Computed values

hexagonal ordered Hf0.5Zr0.5 (P-6m2)
functional: r2SCAN
volume: 23 Å³/atom